Compound, Space group, Functional, Remark, Result
Fe3(BO3)2, Pnnm, r²SCAN+U, -, elastic stiffness C11 266 GPa; elastic stiffness C12 106 GPa; elastic stiffness C13 100 GPa; elastic stiffness C22 220 GPa; elastic stiffness C23 87.5 GPa; elastic stiffness C33 229 GPa
thallium lead osmium oxide (Tl2PbOsO6), R-3, r2SCAN, elastically unstable, elastic stiffness C15 15.7 GPa
Sc9Mg3O2, P-3m1, r2SCAN, -, elastic stiffness C11 151 GPa; elastic stiffness C12 39.1 GPa; elastic stiffness C13 27.8 GPa; elastic stiffness C33 162 GPa; elastic stiffness C44 42.4 GPa; elastic stiffness C14 -15.0 GPa
intermetallic Ca3Ag2Al, P4/mmm, r2SCAN, -, elastic stiffness C11 59.7 GPa; elastic stiffness C12 27.0 GPa; elastic stiffness C13 32.5 GPa; elastic stiffness C33 59.0 GPa; elastic stiffness C44 29.9 GPa; elastic stiffness C66 28.5 GPa
barium platinum arsenide (BaPt2As), I-42d, r²SCAN+rVV10, -, elastic stiffness C11 106 GPa; elastic stiffness C12 44.4 GPa; elastic stiffness C13 65.3 GPa; elastic stiffness C33 219 GPa; elastic stiffness C44 8.6 GPa; elastic stiffness C66 11.0 GPa
AgTe2F9, P-1, r2SCAN, -, elastic stiffness C11 34.9 GPa; elastic stiffness C12 18.6 GPa; elastic stiffness C13 23.6 GPa; elastic stiffness C22 42.9 GPa; elastic stiffness C23 28.9 GPa; elastic stiffness C33 52.4 GPa
Sr3Rh4Sb4, Immm, r2SCAN, -, elastic stiffness C11 140 GPa; elastic stiffness C12 41.6 GPa; elastic stiffness C13 94.1 GPa; elastic stiffness C22 88.0 GPa; elastic stiffness C23 54.7 GPa; elastic stiffness C33 144 GPa
lanthanum monoxide, I-43m, r²SCAN+rVV10, -, elastic stiffness C11 95.5 GPa; elastic stiffness C12 68.5 GPa; elastic stiffness C44 36.4 GPa